Calculated properties

Within DFT (r2SCAN), an O atom (bonded to 1 In and 3 Zn; 3.09 Å from the defect) at an O vacancy holding two H (charge 0; as two H on metals; the missing O was bonded to 1 Ga and 2 Zn; nearest metals Zn at 1.7 Å, Ga at 2.2 Å, Zn at 2.6 Å, Zn at 3.3 Å and Ga at 3.7 Å) in low-density amorphous InGaZnO4 (5.53 g/cm³) (remark: such values missed their lab check; a learned potential made the glass; includes a lasting rearrangement of the glass) is found to have an electric quadrupole coupling constant C_Q of the O-17 nucleus of 2.09 MHz and an asymmetry parameter of the nuclear quadrupole interaction of 0.30.